Computed values

optB88-vdW on rev-vdW-DF2 geometries run on (110) face of bare tantalum, ordered monolayer of the sulfonic acid C4H10O3S (R-SO3H → RSO3* + ½ H2, R = butyl), 5.21 molecules/nm², 2 per cell (remark: not checked against measurements) finished: ΔE_rxn per molecule (vs uncoated surface + gas, negative if favourable) = -2.93 eV
r2SCAN on r2SCAN+rVV10 geometries run on As_Se-substituted γ-InSe (R3m) at an As fraction of 6.25% on the Se site, 1.1×10²¹ cm⁻³, layered bulk, q = 0 dopants in a periodic supercell, site adjacent to 3 In on the −z side of its layer, cell fixed at the host r2SCAN+rVV10 lattice, dopant site 3m, spin-orbit coupling not included (remark: not checked against measurements; another form is close in energy, and other methods may prefer it) finished: height of the valence-band maximum (VBM) above the Fermi energy = 0.334 eV, E_C − E_F = 1.012 eV
ωB97M-V/SMD//B3LYP-D4 run on F⁻ attack on Si(OH)2F-OH with Si–O bond breaking in aqueous medium, 3 extra explicit H2O, [etchant] = 1 M, associative pathway (remark: this method missed its lab check) finished: Gibbs free energy of the reactant complex relative to the separated reactants at 25 °C = 4.4 kJ mol⁻¹, relative Gibbs energy of the intermediate adduct (25 °C, separated reactants taken as zero) = 0.5 kJ mol⁻¹, ΔG_PC relative to isolated reactants (T = 25 °C) = 20.1 kJ mol⁻¹
ωB97M-V/SMD//B3LYP-D4 run on aqueous Si–Si bond cleavage in SiH(OH)2-SiH3 (a cluster model of silicon) by H2O with the assistance of H3PO4, 3 additional explicit water molecules, 1 M etchant, direct pathway without adduct formation (remark: this method missed its lab check; the change with temperature is unreliable) finished: effective activation Gibbs energy at 80 °C (maximum rise above the lowest preceding minimum, reactants included) = 113.5 kJ mol⁻¹, base-10 logarithm of the per-bond Eyring rate in s⁻¹ at 80 °C and an etchant concentration of 1 mol L⁻¹ = -3.9, effective activation Gibbs energy at 160 °C (maximum rise above the lowest preceding minimum, reactants included) = 130.1 kJ mol⁻¹, base-10 logarithm of the per-bond Eyring rate in s⁻¹ at 160 °C and an etchant concentration of 1 mol L⁻¹ = -2.7